Computed values

Formula	Case	Method	Remark	Distance between Sc and the closest atom [Å]
an extra Sc atom in organosilicate glass (SiCOH) with one methyl group to each Si	charge +2, mean over cells' lowest sites	DFT-r2SCAN	this method missed its lab check; the glass is a bond-switching model	2.21